{"compound": "GaAlPAs", "space_group": "R3m", "system": "on the lattice of InAlPAs", "method": "SCAN+rVV10", "calculated bandgap [eV]": 0.95}
{"compound": "ordered In₀.₅Al₀.₂₅Ga₀.₂₅S", "space_group": "P1", "method": "DFT (PBEsol)", "calculated bandgap [eV]": 0.40}
{"compound": "ordered CdS₀.₂₅Se₀.₅Te₀.₂₅", "space_group": "R3m", "method": "r2SCANh", "calculated bandgap [eV]": 0.91}
{"compound": "Cd₂InPN₄", "space_group": "Pmn2₁", "method": "r2SCAN+D4", "calculated bandgap [eV]": 0.57}
{"compound": "Ag2PbGeCl6", "space_group": "R3", "method": "DFT-LDA", "calculated bandgap [eV]": 2.73}
{"compound": "SnSi6C", "space_group": "P-42m", "system": "-1.2% biaxial strain in the (001) plane", "method": "DFT (PBEsol)", "calculated bandgap [eV]": 0.00}
{"compound": "α-WO₃", "space_group": "P4/nmm", "system": "under biaxial strain of -3.6% in the (100) plane", "method": "AM05", "remark": "doubtful: the cell's symmetry or starting geometry may have kept it from a lower structure", "calculated bandgap [eV]": 0.52, "experiment": "unstrained WO3 (P21/c): band gap = 2.76 eV"}
{"compound": "LuFCl₂", "space_group": "C2/c", "system": "under 8 GPa pressure", "method": "DSH", "calculated bandgap [eV]": 7.89}